DFT results

* rhombohedral In₂Ga₅As₅Sb₂ [#160], under an applied pressure of 4 GPa: PBEsol volume 24 Å³/atom
* tetragonal Zr₆C₂O [#136]: HSE06 volume 17 Å³/atom
* Fe3Cu3C2 [R32]: PET-OMat-S (machine-learned potential) volume 10 Å³/atom
* monoclinic ordered BaLaCuSe₁.₅S₁.₅ [#6], biaxially strained by +4.5% in the (001) plane: HSE06 volume 30 Å³/atom
* Tm2O2Te [P-3m1]: PET-OMat-S (machine-learned potential) (remark: doubtful: it relaxed to a cell whose proportions differ from the given one's by over 8%) volume 18 Å³/atom
* Y2HfCu6 [P6/mmm]: PET-OMat-S (machine-learned potential) volume 17 Å³/atom
* tetragonal MnPtGa₂ [#123]: MS2 (remark: not the ground state) volume 14 Å³/atom
* orthorhombic ZnSnSCl₂ [#63], ε_[001] = -1.6%, uniaxial: rev-vdW-DF2 volume 22 Å³/atom
* CsCl-type CaHg [#221]: PBEsol volume 26 Å³/atom
* orthorhombic Ti₃Pd₃GeSi₂ [#44]: r2SCAN volume 17 Å³/atom
* monoclinic BaSr₂S₃ [#15]: HSE06 volume 29 Å³/atom
* rhombohedral V₆Ru₇ [#166], ε_[0001] = +0.75%, uniaxial: r2SCAN volume 13 Å³/atom
* Ta2Zn [Fmmm]: PBEsol volume 16 Å³/atom
* rhombohedral Ta₄Co₇Ag [#166]: EAM (force field) volume 14 Å³/atom
* trigonal Pb₃TaTi₂O₉ [#164]: MACE-MPA-0 (machine-learned potential) volume 13 Å³/atom
* FeCoSi [Pnma], at 10 GPa: PBEsol volume 10 Å³/atom